SiH3(NEt2) adsorbed on Ru(0001), with a quarter layer of O in hcp hollows (2×2), molecularly adsorbed at 0.99 per nm² | vdW-DF2 (remark: at best metastable, as a reacted form is lower in r2SCAN+rVV10) | shortest bond from adsorbate H to surface Ru: 1.87 Å